In12V(PF6)11F6 (P-3m1) | HSE06 | computed band gap: 1.97 eV